| Crystal | Case | Theory | Remark | Band shift ΔE in cation layer 1 (defective minus pristine, Fermi levels aligned) [eV] | Band shift ΔE in cation layer 2 (defective minus pristine, Fermi levels aligned) [eV] | Band shift ΔE in cation layer 3 (defective minus pristine, Fermi levels aligned) [eV] | Band shift ΔE in cation layer 4 (defective minus pristine, Fermi levels aligned) [eV] | Band shift ΔE in cation layer 5 (defective minus pristine, Fermi levels aligned) [eV] | Band shift ΔE in cation layer 6 (defective minus pristine, Fermi levels aligned) [eV] |
|---|---|---|---|---|---|---|---|---|---|
| a shorted capacitor of wurtzite Al0.67Sc0.33N (0001) between Ir(111) electrodes | 8 cation planes thick, ordered alloy with zigzag chains of the rarer cation, fcc Ir strained to fit the film, abrupt single-domain model, polarized from bottom to top, with one N vacancy in the outermost layer at the top interface, one per 55 Å², neutral cell, planes counted from the interface that the polarization points away from | r2SCAN+rVV10 | not checked against measurements | -0.06 | -0.17 | -0.29 | -0.42 | -0.51 | -0.55 |